| Compound | System | Method | Remark | Result |
|---|---|---|---|---|
| elementary step BH3* → BH2* + H* on O-covered Mo(110) with 10.7 preadsorbed O atoms per nm² | slab area 1.12 × 10⁻¹⁴ cm² per cell | rev-vdW-DF2 | the layer has a lower arrangement that the search missed; the layer rearranges into a higher form than its reference, and a lower one may exist | Q_ads^TS (Bader, net) -0.73 e |
| the reaction Si2H6* → SiH3SiH2* + H* on Si-terminated HfSi(210) (axes b < c < a) | - | rev-vdW-DF2 | - | Q_ads^TS (Bader, net) -1.18 e; ZPE difference between transition state and initial state -0.11 eV |